Computed values

bare monoclinic-phase HfO2 (001) substrate, surface Hf atom (bonded to 5 O, and to 2 Cl of the adsorbate; 0.8 Å below the adsorbate-free surface's top heavy atom) beside intact adsorbed Si2Cl6, areal coverage of 0.95 per square nanometer; PBEsol ΔSCF on r2SCAN+rVV10 geometries (remark: its lab check passed, but had no case like this; the surface is metastable, as it has a lower form; at best metastable, as a reacted form is lower; less sure for a transition metal in a compound); ΔBE(Hf 4f7/2) vs. the substrate peak 0.13 eV